Computed values

compound  space group  theory  result  expt.
VRuP  Pnma, #62  DFT-r2SCAN  crystallographic density D$_x$ 7.65 g/cm³; atomisation energy per atom 5.58 eV atom⁻¹; total DOS at the Fermi energy 0.27 per eV per atom  -
BaAuAs  Cmcm, #63  r2SCAN+rVV10  crystallographic density D$_x$ 7.88 g/cm³; decomposition energy (negative if stable) 88 meV atom⁻¹; atomisation energy per atom 4.03 eV atom⁻¹  -
V4WO13  Pm  DFT-r2SCAN  crystallographic density D$_x$ 4.30 g/cm³; decomposition energy (negative if stable) 25 meV atom⁻¹; atomisation energy per atom 5.95 eV atom⁻¹  -
ZnInAlS$_3$  R3m, #160  DFT-r2SCAN  crystallographic density D$_x$ 4.13 g/cm³; decomposition energy (negative if stable) 128 meV atom⁻¹; atomisation energy per atom 3.59 eV atom⁻¹  -
KI$_3$Cl$_2$  P2$_1$/m, #11  DFT-r2SCAN  crystallographic density D$_x$ 3.38 g/cm³; decomposition energy (negative if stable) 7 meV atom⁻¹; atomisation energy per atom 2.03 eV atom⁻¹  -
NaScIrH$_6$  F$\bar{4}$3m, #216  DFT-PBEsol  crystallographic density D$_x$ 5.68 g/cm³; total DOS at the Fermi energy 0.22 per eV per atom  -
HfGe  Fm$\bar{3}$m, #225  DFT-r2SCAN  crystallographic density D$_x$ 10.53 g/cm³; atomisation energy per atom 5.85 eV atom⁻¹; total DOS at the Fermi energy 0.208 per eV per atom  -
Lu$_2$SiBr$_2$  P$\bar{3}$m1, #164  r2SCAN+D4  crystallographic density D$_x$ 6.54 g/cm³; decomposition energy (negative if stable) -8 meV atom⁻¹  -
Sc$_4$CS$_3$  R$\bar{3}$m, #166  DFT-r2SCAN  crystallographic density D$_x$ 3.63 g/cm³; decomposition energy (negative if stable) 43 meV atom⁻¹; total DOS at the Fermi energy 0.30 per eV per atom  -
Ho$_2$Ni$_3$B$_6$  Cmmm, #65  DFT-r2SCAN  crystallographic density D$_x$ 8.33 g/cm³; decomposition energy (negative if stable) -5 meV atom⁻¹; total DOS at the Fermi energy 0.31 per eV per atom  -
Ti$_2$Mo$_3$Ge$_3$  Fmm2, #42  r2SCAN+rVV10  crystallographic density D$_x$ 8.26 g/cm³; decomposition energy (negative if stable) -3 meV atom⁻¹; atomisation energy per atom 5.46 eV atom⁻¹; total DOS at the Fermi energy 0.60 per eV per atom  -
3R-molybdenum diselenide  -  r2SCAN+rVV10  crystallographic density D$_x$ 6.81 g/cm³; decomposition energy (negative if stable) -240 meV atom⁻¹; atomisation energy per atom 4.56 eV atom⁻¹  MoSe2 (P63/mmc): cohesive energy = 4.55 eV per atom (heats of formation); MoSe2 (hexagonal, P63/mmc): density = 6.9 g/cm³ (298 K)
Ti$_6$AgCd  Pm$\bar{3}$, #200  DFT-r2SCAN  crystallographic density D$_x$ 6.11 g/cm³; decomposition energy (negative if stable) 69 meV atom⁻¹; atomisation energy per atom 3.98 eV atom⁻¹; total DOS at the Fermi energy 0.99 per eV per atom  -
Pt2HfGa  I4/mmm  DFT-r2SCAN  crystallographic density D$_x$ 16.01 g/cm³; atomisation energy per atom 6.04 eV atom⁻¹; total DOS at the Fermi energy 0.503 per eV per atom  -
YRhBi  F$\bar{4}$3m, #216  r2SCAN+rVV10  crystallographic density D$_x$ 9.25 g/cm³; decomposition energy (negative if stable) 14 meV atom⁻¹; atomisation energy per atom 5.08 eV atom⁻¹; total DOS at the Fermi energy 0.94 per eV per atom  -
ordered Cs$_{0.5}$Li$_{0.5}$Br  I$\bar{4}$2d, #122  DFT-r2SCAN  crystallographic density D$_x$ 3.62 g/cm³; decomposition energy (negative if stable) 29 meV atom⁻¹; atomisation energy per atom 3.10 eV atom⁻¹  -